Simulation summary

We ran r2SCAN+DMFT at 600 K with a fixed double counting, paramagnetic on L12 FeNi3 (Pm-3m) (double counting: fixed, kelvin: 600) and found that its paramagnetic DMFT band gap is 0.0 eV, its largest persistent on-site moment along one axis in the paramagnetic DMFT solution is 2.51 μ_B and its maximum root-mean-square z component of the instantaneous local moment in DMFT is 2.75 μ_B.
We ran r2SCAN on Nb2VAlB8 (P6/mmm) and found that its volume is 8.7 Å^3/atom.
When SrRh4As3 (Pnma) is calculated with r2SCAN, the E_form is -0.74 eV/atom.
We ran HSE06 on Sr2ErBiO6 (P21/c) (remark: 4f moments left out) and found that its net spin moment is 0.00 μB/atom.
When SrCa5O6 (C2/m) is calculated with the study of doping limits (r2SCAN, against HSE06's band edges), the n-type pinning energy below the CBM is 0.03 eV and the Fermi-level limit for hole doping, measured upward from the top of the valence band is 0.06 eV.
When a (112) slab of HfZnGe2 (P4/nmm) is calculated with r2SCAN (remark: on (112), N next to Hf, H to Ge and Hf), the kinetic barrier to dissociation of surface-bound NH3 with the r2SCAN meta-GGA is 1.17 eV, the E_ads(dissociated NH3, adjacent fragments, r2SCAN) is -0.90 eV and the DFT-r2SCAN transition-state energy for bond cleavage in NH3 is -0.156 eV.
We ran r2SCAN on Mn2AgZn9 (P4/mmm) and found that its lowest formation energy of an A_B + B_A antisite defect pair is -0.04 eV.
When a (111) slab of GdIr2B2 (Fddd) is calculated with PET-MAD, on structures that it relaxed and DFT didn't (remark: on (111), O next to Gd, H to Ir), the E_ads(dissociated H2O, adjacent fragments, MLIP//MLIP) is -2.27 eV.
When Np2Ni3P4 (P-4m2) is calculated with r2SCAN, the volume is 15.5 Å^3/atom.
We ran r2SCAN on CaAgBi (P63mc) and found that its B_0 is 50 GPa.
We ran r2SCAN on a (101) slab of Ba3Pt2Zn (Pnma) and found that its r²SCAN adsorption energy of H is -0.46 eV, its r²SCAN adsorption energy of CO is -1.739 eV and its r²SCAN adsorption energy difference ΔE_H − ΔE_CO is 1.27 eV.
We ran r2SCAN+rVV10 on a (0001) slab of K6PtSb2 (R-3m) and found that its γ_surf is 0.26 J m-2.